r²SCAN+rVV10 run on a-SiO2 with OH coverage of 4.1 nm⁻², Cl atom (in Cl3Ta; bonded to Ta; accepting an H bond from O; Cl-Ta 2.33 Å; one of 2 alike) of the adsorbed product of the step O-H* + O-TaCl4* → (O)2TaCl3* + HCl (earlier: TaCl5 binds at O-H and loses Cl as HCl), θ = 0.69 nm⁻² (remark: one small patch, and a learned potential made the glass; the surface is metastable, as it has a lower form; the product may have lower forms) finished: acceptor···H separation in the H bond accepted from O–H = 2.46 Å, height relative to the topmost heavy atom of the surface before adsorption = 1.7 Å
r²SCAN+rVV10 run on amorphous InGaZnO4 with 6.9 OH per nm², Cl atom (bonded to Zr; accepting an H bond from O; Cl-Zr 2.59 Å; one of 3 alike) of intact adsorbed ZrCl4, coverage 0.86 per nm² (remark: one small patch, and a learned potential made the glass; the surface is metastable, as it has a lower form; a bond of the surface opens) finished: acceptor···H separation in the H bond accepted from O–H = 2.50 Å, height relative to the topmost heavy atom of the surface before adsorption = -1.3 Å
r²SCAN+rVV10 run on amorphous Al2O3 with 7.2 OH per nm², F atom (bonded to Mo; accepting an H bond from O; F-Mo 1.89 Å; one of 4 alike) of intact adsorbed MoF6, coverage 0.90 per nm² (remark: one small patch, and a learned potential made the glass; the surface is metastable, as it has a lower form; includes a rearrangement of the slab; at best metastable, as a reacted form is lower; a bond of the surface opens) finished: acceptor···H separation in the H bond accepted from O–H = 2.04 Å, height relative to the topmost heavy atom of the surface before adsorption = -0.5 Å